First-principles data

threefold-coordinated Ga atom with one dangling bond and three N neighbours, near the interface between Si3N4 and the polar faces of GaN, 0.6 Å into the GaN from interface 1, the Ga face, (0001), of GaN against Si3N4, total charge +1, reaction: Ga-H + H on an anion → bare Ga + H2
functional: r2SCAN
remark: one path at one site in one model; not checked against measurements
initial state energy (EIS) with respect to the isolated neutral DB, gaseous H2 and a hole at the GaN valence band edge: -0.97 eV
relative TS energy (reference: neutral dangling bond alone + H2 gas + hole at Ev of GaN): -0.70 eV
energy of the final state with respect to the bare neutral dangling bond, a free H2 molecule and a hole at the GaN valence band maximum: -1.61 eV

threefold-coordinated Ga atom with one dangling bond and three N neighbours, near the interface between SiO2 and the polar faces of GaN, 0.7 Å into the GaN from interface 1, the Ga face, (0001), of GaN against SiO2, total charge +1, reaction: Ga-H + H on an anion → bare Ga + H2
functional: HSE06
remark: one path at one site in one model; not checked against measurements
initial state energy (EIS) with respect to the isolated neutral DB, gaseous H2 and a hole at the GaN valence band edge: -2.98 eV
relative TS energy (reference: neutral dangling bond alone + H2 gas + hole at Ev of GaN): -2.56 eV
energy of the final state with respect to the bare neutral dangling bond, a free H2 molecule and a hole at the GaN valence band maximum: -2.72 eV